Computed values

monoclinic C$_{10}$H$_8$I$_2$N$_2$Ni (C2/c) / rVV10 / volume 12.3 Å³ per atom
tetragonal K$_2$CuAuF$_6$ (I4/mmm) / rSCAN (remark: doubtful: it includes the strain energy of another functional's geometry) / formation energy -2.04 eV per atom
CaIn2SiO6 (Cc) / PBEsol / electron effective mass 0.34 electron masses
monoclinic Na$_6$CrFeSi$_2$C$_2$O$_{14}$ (Pm), +0.75% shear strain between [010] and [100] / MN12-SX (remark: not the ground state) / largest spin moment on one atom 4.305 μB
rhombohedral Cs$_6$BiSbS$_6$ (R3m) / PBEsol (remark: doubtful) / hole mass (harmonic mean over directions) 2.630 m_e
tetragonal RuNiCu$_3$Al$_5$ (P4mm) / r2SCAN+rVV10 / volume 12.7 Å³ per atom
trigonal TaTi$_2$SiC$_4$ (P3m1), -1.5% biaxial strain in the (10-10) plane / HISS / density of states within about 0.2 eV of the Fermi level 0.179 states/eV per atom / energy relative to the unstrained cell 6.416 meV/atom / mean in-plane stress, positive in tension -5.532 GPa
cubic Rh$_7$Ag (Fm$\bar{3}$m), +2.4% biaxial strain in the (001) plane / vdW-DF3-opt2 / density of states within about 0.2 eV of the Fermi level 1.654 states/eV per atom / energy relative to the unstrained cell 16.02 meV/atom / mean in-plane stress, positive in tension 7.151 GPa
tetragonal U$_2$RhMg$_8$ (P4/mmm) / PET-OMat-S (machine-learned potential) / lowest optical phonon at the zone centre (negative if imaginary) 56.26 cm⁻¹
brookite (titanium(IV) oxide) / PBEsol / hole mass (harmonic mean over directions) 1.459 m_e; vs expt.: TiO2 (anatase, I41/amd): hole mass 0.8 m_e
Mg2ScVO6 (R3) / WC / volume 10.5 Å³ per atom
BaMgGa4 (P6/mmm) / SCAN+rVV10 / formation energy -0.42 eV per atom
tetragonal Pb$_2$LiCuS$_2$F$_2$ (P$\bar{4}$m2) / HSE06 / lattice constant a 3.973 Å / lattice constant c 8.800 Å / density 7.017 g/cm³ / mean distance to the nearest neighbour 2.470 Å / shortest distance from F to its first shell of neighbours 2.521 Å / longest distance from F to its first shell of neighbours 2.809 Å
HfCrPt6 (P4/mmm) / PBEsol / formation energy -0.65 eV per atom
MoWGe4 (Cmmm), at 4 GPa / r2SCAN / density of states within about 0.2 eV of the Fermi level 0.168 states/eV per atom
CeRu2As2 (I4/mmm), ε_biax = -1% in the (001) plane / PBEsol (remark: doubtful) / density of states within about 0.2 eV of the Fermi level 1.643 states/eV per atom
tetragonal Cs$_2$Rb$_2$Mg$_4$Sb$_3$As (I4mm), on the lattice of Cs2K2Mg4Sb3As / HISS / elastic constant C13 13.33 GPa / elastic constant C33 28.14 GPa / elastic constant C44 9.00 GPa / Poisson's ratio (Hill average) 0.243 / longitudinal speed of sound in a polycrystal 3.202 km/s / transverse speed of sound in a polycrystal 1.866 km/s
monoclinic TaMo (C2/m) / HSE06 / formation energy -0.19 eV per atom
HfTa2C (Cmcm) / SevenNet-l3i5 (machine-learned potential) / highest zone-centre vibration of the computed cell 692.3 cm⁻¹ / energy relative to the Cmmm order with 67% unlike pairs 140.4 meV/atom
orthorhombic CaGaSn$_4$ (Immm) / PET-OMat-S (machine-learned potential) / lowest optical phonon at the zone centre (negative if imaginary) 27.97 cm⁻¹
trigonal Zr$_3$VIn$_2$C$_2$ (P3m1) / r2SCAN / formation energy -0.71 eV per atom
trigonal RbNaRhF$_6$ (P312) / r2SCAN (remark: without LO-TO splitting) / highest zone-center phonon 580 cm⁻¹
AlNi5 (Cmmm) / optPBE-vdW / density of states within about 0.2 eV of the Fermi level 1.125 states/eV per atom / spin polarisation near the Fermi level -39.53 % / largest spin moment on one atom 0.254 μB
tetragonal TaCo$_2$Ni (I$\bar{4}$m2), +1.5% shear strain between [100] and [001] / SOGGA / magnetic moment 0.40 μB per atom